Calculated properties

Q: What does r2SCAN+rVV10 give for P63mc MoN(10-10) on Pm-3m KZnF3(100) (remark: this method failed a lab check: work of separation)?
A: The interface separation energy is 1.67 J/m2.

Task: estimate the r2SCAN+rVV10 result for an iridium(100) (Fm-3m)/dimolybdenum nitride (001) (I4_1/amd) stack.
Answer: interface separation energy 4.79 J/m2, shortest interfacial contact distance 2.14 angstrom and junction contact potential 1.96 eV

Q: What does r2SCAN+rVV10 give for an yttrium antimonide (100) (Fm-3m)/RbO(001) (Immm) stack (remark: this method failed a lab check: work of separation)?
A: The interface separation energy is 0.355 J/m2.

Task: estimate the r2SCAN+rVV10 result for P4/mmm FePt(001) on P-4m2 InGaP2(112) [zincblende (110)] (remark: this method failed a lab check: work of separation).
Answer: interface separation energy 2.62 J/m2

Q: What does r2SCAN+rVV10 give for a calcium fluoride (110) (Fm-3m)/HgCdTe2(100) (P-4m2) [zincblende (110)] stack?
A: The interface separation energy is 0.251 J/m2, the shortest interfacial contact distance is 2.27 angstrom and the interfacial dipole is -1.14 eV.

Q: What does r2SCAN+rVV10 give for a palladium diselenide (001) (Pbca)/germanium(110) (Fd-3m) stack, lattice match 3?
A: The interface separation energy is 0.915 J/m2, the shortest interfacial contact distance is 2.40 angstrom and the interfacial dipole is 0.0726 eV.

Task: estimate the r2SCAN+rVV10 result for a tantalum(110) (Im-3m)/barium titanate (11-20) (R3m) stack (remark: this method failed a lab check: work of separation).
Answer: interface separation energy 2.20 J/m2

Q: What does r2SCAN+rVV10 give for a Ba3In2O6(001) (I4/mmm)/Sr3P4(100) (Fdd2) stack?
A: The interface separation energy is 0.599 J/m2, the shortest interfacial contact distance is 1.66 angstrom and the interfacial dipole is -0.495 eV.

Q: What does r2SCAN+rVV10 give for a trititanium aluminide (0001) (P6_3/mmc)/MgPd(111) (Pm-3m) stack?
A: The interface separation energy is 3.38 J/m2, the shortest interfacial contact distance is 2.42 angstrom and the junction contact potential is -0.178 eV.

Q: What does r2SCAN+rVV10 give for a LaAsTe(101) (Pnma)/zinc telluride (100) (F-43m) stack?
A: The interface separation energy is 0.500 J/m2, the shortest interfacial contact distance is 2.66 angstrom and the interfacial dipole is -0.956 eV.

Task: estimate the r2SCAN+rVV10 result for an yttrium fluorosulfide (0001) (P6_3/mmc)/cadmium chloride (0001) (R-3m) stack.
Answer: interface separation energy 0.301 J/m2, shortest interfacial contact distance 3.05 angstrom and interfacial dipole 0.643 eV

Task: estimate the r2SCAN+rVV10 result for Imm2 Cu2GeTe3(010) on Fm-3m MgO(100) (remark: this method failed a lab check: work of separation).
Answer: interface separation energy 0.314 J/m2

Task: estimate the r2SCAN+rVV10 result for P6/mmm VB2(10-11) on R-3m Bi2Te2Se(0001) (remark: this method failed a lab check: work of separation).
Answer: interface separation energy 0.554 J/m2

Q: What does r2SCAN+rVV10 give for an AlGa3N4(010) (Cm) [wurtzite (11-20)]/copper gallium diselenide (103) (I-42d) stack?
A: The interface separation energy is 0.774 J/m2, the shortest interfacial contact distance is 1.94 angstrom and the interfacial dipole is -0.765 eV.

Q: What does r2SCAN+rVV10 give for a gallium nitride (110) (F-43m)/lanthanum aluminate (110) (Pm-3m) stack?
A: The interface separation energy is 2.28 J/m2, the shortest interfacial contact distance is 1.86 angstrom and the interfacial dipole is 0.776 eV.

Task: estimate the r2SCAN+rVV10 result for a barium aluminate (0001) (P6_322)/barium carbonate (100) (Pnma) stack.
Answer: interface separation energy 1.13 J/m2, shortest interfacial contact distance 2.57 angstrom and interfacial dipole -0.664 eV

Q: What does r2SCAN+rVV10 give for a VRh3(110) (Pm-3m)/calcium stannate (100) (Pnma) stack (remark: this method failed a lab check: work of separation)?
A: The interface separation energy is 3.00 J/m2.

Task: estimate the r2SCAN+rVV10 result for F-43m TiPtGe(110) on I-42d CuInSe2(110).
Answer: interface separation energy 2.14 J/m2, shortest interfacial contact distance 2.38 angstrom and interfacial dipole -0.139 eV

Q: What does r2SCAN+rVV10 give for a dysprosium(10-11) (P6_3/mmc)/silver aluminum selenide (101) (I-42d) stack (remark: this method failed a lab check: work of separation)?
A: The interface separation energy is 2.33 J/m2.

Q: What does r2SCAN+rVV10 give for a potassium lanthanum sulfide (10-14) (R-3m)/strontium sulfide (100) (Fm-3m) stack?
A: The interface separation energy is 1.03 J/m2, the shortest interfacial contact distance is 2.95 angstrom and the interfacial dipole is 0.0891 eV.

Task: estimate the r2SCAN+rVV10 result for a scandium(III) selenide (001) (Fddd)/RbLaO2(10-14) (R-3m) stack, lattice match 3.
Answer: interface separation energy 0.914 J/m2, shortest interfacial contact distance 1.95 angstrom and interfacial dipole 3.06 eV

Q: What does r2SCAN+rVV10 give for I-42d CuGaS2(101) on Cmc21 Ag2GeS3(100)?
A: The interface separation energy is 0.517 J/m2, the shortest interfacial contact distance is 2.25 angstrom and the interfacial dipole is 0.0114 eV.

Task: estimate the r2SCAN+rVV10 result for a tetraindium tritelluride (010) (Pnnm)/boron phosphide (110) (F-43m) stack.
Answer: interface separation energy 0.691 J/m2, shortest interfacial contact distance 2.33 angstrom and interfacial dipole -1.25 eV

Task: estimate the r2SCAN+rVV10 result for a platinum(111) (Fm-3m)/niobium pentoxide (100) (C2/c) stack (remark: this method failed a lab check: work of separation).
Answer: interface separation energy 1.25 J/m2

Task: estimate the r2SCAN+rVV10 result for a zinc gallium telluride (100) (I-4)/gallium oxide (100) (C2/m) stack.
Answer: interface separation energy 0.196 J/m2, shortest interfacial contact distance 3.12 angstrom and interfacial dipole -0.324 eV

Q: What does r2SCAN+rVV10 give for an InGaN2(100) (Pmc2_1) [wurtzite (11-20)]/cesium bromide (110) (Pm-3m) stack?
A: The interface separation energy is 0.458 J/m2, the shortest interfacial contact distance is 2.93 angstrom and the interfacial dipole is 1.10 eV.

Task: estimate the r2SCAN+rVV10 result for Pm-3m Ca3PN(110) on I-42d CuAlS2(101).
Answer: interface separation energy 1.42 J/m2, shortest interfacial contact distance 1.85 angstrom and interfacial dipole -2.27 eV

Task: estimate the r2SCAN+rVV10 result for Fd-3m C(100) on Fm-3m NaF(100).
Answer: interface separation energy 0.246 J/m2, shortest interfacial contact distance 3.05 angstrom and interfacial dipole 0.244 eV

Task: estimate the r2SCAN+rVV10 result for a trichromium silicide (100) (Pm-3n)/dicobalt silicide (100) (Pnma) stack.
Answer: interface separation energy 5.20 J/m2, shortest interfacial contact distance 2.15 angstrom and junction contact potential 0.0829 eV

Q: What does r2SCAN+rVV10 give for a zirconium germanate (001) (I4_1/a)/rubidium hexachlorotellurate (100) (Fm-3m) stack?
A: The interface separation energy is 0.312 J/m2, the shortest interfacial contact distance is 2.82 angstrom and the interfacial dipole is 1.60 eV.

Q: What does r2SCAN+rVV10 give for a platinum(001)/calcium oxide (001) (rock salt type) stack (remark: this method failed a lab check: a work of adhesion's change between two substrates)?
A: The work of interfacial separation per unit area is 1.24 J/m2, the adhesion work (no more than twice the surface energy of the metal) is 1.24 J/m2 and the Young–Dupré contact angle is 120 degrees.

Task: estimate the r2SCAN+rVV10 result for I4/mmm In(101) on P63/mmc Hf(10-11), fit 3.
Answer: interface separation energy 2.92 J/m2, shortest interfacial contact distance 3.08 angstrom and junction contact potential -0.0918 eV